non-crystalline InGaZnO₄ formed by cooling at 3 kelvin per picosecond, O atom (bonded to 1 In, 1 Ga and 1 Zn; 2.64 Å from the defect) at interstitial H (charge -1; as H on metal; nearest metals Zn at 1.7 Å, Zn at 1.9 Å, In at 2.2 Å, Ga at 2.7 Å and Ga at 3.1 Å) / r2SCAN (remark: not checked against measurements; a learned potential made the glass; usually not the lowest form at this charge; includes a lasting rearrangement of the glass; without the cell's charged background, about 0.2 eV higher per unit of positive charge; with the core hole its sign may differ) / initial-state O 1s binding-energy shift (relative to its element's mean in the defect-free film): -0.53 eV / initial-state O 1s binding-energy shift (relative to the same atom without the defect): -0.12 eV